tetragonal Ba2ZrNbO6 (No. 123), neutral oxygen vacancy defect (next to 1 Nb and 1 Zr), 30-atom cell, μi = μi(pure element) / DFT-r2SCAN / E_f: 6.81 eV
rhombohedral Ru2Pt (No. 155), neutral ruthenium-on-platinum antisite defect, 24 atoms per supercell / DFT-r2SCAN / average nearest-neighbor outward relaxation at the defect site: -0.026 Å / greatest distance moved by any host atom: 0.034 Å
orthorhombic CoNiB (No. 46), neutral oxygen interstitial, 24 atoms per supercell / DFT-r2SCAN / density of states within about 0.4 eV of the Fermi energy: 0.648 states/eV per atom / degree of spin polarisation around EF: -29.02 % / net spin magnetisation per cell: 7.277 μ_B / largest local spin magnetic moment μ_spin: 1.105 μ_B
rhombohedral In2Ga2P3As (No. 160), neutral indium-on-arsenic antisite defect, 32 atoms per supercell / DFT-PBEsol (remark: doubtful) / net spin magnetisation per cell: 0.199 μ_B / largest local spin magnetic moment μ_spin: 0.030 μ_B
rhombohedral Si3C (No. 160), (11-20) slab, thickness t = 3.4 Å / DFT-PBE / electron affinity: 4.22 eV
trigonal TiSiC2 (No. 156), phosphorus dopant on a carbon site (site 6 of 8), substitution level 1/24 / DFT-PBE / net spin magnetisation per cell: 0.989 μ_B / largest local spin magnetic moment μ_spin: 0.185 μ_B
tetragonal HfZr2N4 (No. 122) / DFT-PBEsol (remark: doubtful) / harmonic mean of the directional hole effective masses: 1.257 m_0
alpha-LiFeO2-type lithium indium oxide, (100) slab, thickness t = 10.8 Å / PBE+rVV10L / ionization energy: 5.50 eV
Si3GeC2O4 (C2), sheet, 1 layer / PBE+D3(BJ) / cleavage energy: 0.37 J/m2
tetragonal RuIrO4 (No. 113), antimony dopant on an iridium site, substitution level 1/4 / DFT (LDA) / density of states within about 0.4 eV of the Fermi energy: 0.464 states/eV per atom
WTiC2 (P-6m2), (11-20) surface, 7.2 Å film / DFT-PBE (remark: doubtful: the k-mesh, or the interpolation on it, may be too coarse) / density of states within about 0.2 eV of the Fermi energy: 0.525 states/eV per atom
orthorhombic beryllium bromide (No. 72), neutral bromine vacancy defect, Be-rich limit, 30-atom supercell / PBE+D3(BJ) / E_f: 2.15 eV
monoclinic CdMgW2O8 (No. 3) / r2SCAN+rVV10 / computed width of the largest electronic gap close to EF: 3.346 eV / computed highest occupied to lowest unoccupied eigenvalue gap: 3.346 eV
monoclinic HfZrGe2O8 (No. 6) / MACE-MPA-0 (machine-learned potential) / Debye characteristic temperature from elastic data: 383.9 K
trigonal Nb2TiMoN4 (No. 164), tungsten dopant on a titanium site, substitution level 1/4 / revPBE / density of states within about 0.4 eV of the Fermi energy: 0.404 states/eV per atom
ZrTiV2Si8 (C222) / DFT-r2SCAN / computed band-gap energy: 0.00 eV